Computed values

Formula  Space group  Functional  Result
orthorhombic tin tetrafluoride  Cmmm  r²SCAN+rVV10  single-crystal elastic constant C44 36.2 GPa; single-crystal elastic constant C55 30.1 GPa; single-crystal elastic constant C66 14.9 GPa
Y2Zn2In  P4/mbm  DFT-r2SCAN  single-crystal elastic constant C11 120 GPa; single-crystal elastic constant C12 26.8 GPa; single-crystal elastic constant C13 63.6 GPa; single-crystal elastic constant C33 81.0 GPa; single-crystal elastic constant C44 54.9 GPa; single-crystal elastic constant C66 45.1 GPa
orthorhombic BaAg$_{10}$Zn$_2$  Fmmm  DFT-r2SCAN  single-crystal elastic constant C11 133 GPa; single-crystal elastic constant C12 56.7 GPa; single-crystal elastic constant C13 56.6 GPa; single-crystal elastic constant C22 111 GPa; single-crystal elastic constant C23 66.5 GPa; single-crystal elastic constant C33 92.3 GPa
monoclinic Ru(TeO$_3$)$_2$  P2$_1$/c  DFT-r2SCAN  single-crystal elastic constant C11 119 GPa; single-crystal elastic constant C12 20.1 GPa; single-crystal elastic constant C13 15.9 GPa; single-crystal elastic constant C22 31.4 GPa; single-crystal elastic constant C23 25.6 GPa; single-crystal elastic constant C33 41.9 GPa